Simulation summary

[LDA on r2SCAN+rVV10 geometries] freestanding AlN thin film with (100) surfaces and 8 cation layers derived from the Fm-3m rocksalt structure, 2×2 cell, with 2 HF taken up on each face per 32 Å² cell (remark: not checked against measurements): parent bulk energy referenced to wurtzite (P63mc) = 188.1 meV per cation